When the (10-10) surface of Al4AgYGe2 [R-3m] (t_film = 3.6 Å) is calculated with r2SCAN meta-GGA, the theoretical band gap E_g is 0.00 eV. We ran DFT (PBEsol) on Al5Co [P-3m1] and found that its polycrystalline shear wave velocity is 3.653 km/s and its Debye temperature from elastic constants is 495.1 K. When a Zn substitutional on B in Ga2BAs2Sb [Cm] (substituted fraction x = 1/5) is calculated with HSE06 hybrid DFT (remark: doubtful: it includes the strain energy of another functional's geometry), the energy of substitution is -0.03 eV. When the (001) surface of Pd2Co [I4/mmm] (t_film = 16.6 Å) is calculated with r2SCAN+rVV10, the magnetization M is 0.92 μB per atom. When a C substitutional on N (next to 2 Ru) in RuLa2N3 [Immm] (substituted fraction x = 1/15) is calculated with DFT (PBEsol), the energy of substitution is 1.99 eV. We ran PBEsol+DMFT on the (110) surface of Sn2Ni3Sb [Cmcm] (t_film = 5.9 Å) and found that its maximum PM-phase persistent d-shell moment is 0.057 μ_B, its largest instantaneous d-shell magnetic moment is 0.965 μ_B and its m*/m_band is 1.198. When MnSn2Te4 [C2/m] is calculated with PBEsol+DMFT, the maximum PM-phase persistent d-shell moment is 3.692 μ_B and the largest instantaneous d-shell magnetic moment is 3.821 μ_B. We ran DFT (PBEsol) on CaPdF5 [C2/c] and found that its bulk modulus B_0 is 76 GPa. When the (10-10) surface of Al4PtSi [R-3m] (t_film = 7.3 Å) is calculated with DFT (PBEsol), the electron work function is 4.36 eV. We ran HSE06 hybrid DFT on GaBa [P6_3/mmc] and found that its theoretical band gap E_g is 0.00 eV. We ran r2SCAN+SOC on the (110) surface of Au4ZrSc5 [P4/mmm] (t_film = 9.4 Å) (remark: doubtful: it includes the strain energy of another functional's geometry) and found that its surface formation energy is 1.22 J m-2. We ran r2SCAN+SOC on the (010) surface of RhYMg [Pnma] (t_film = 8.1 Å) (remark: doubtful) and found that its DOS within ~0.2 eV of E_F is 0.503 states/eV per atom.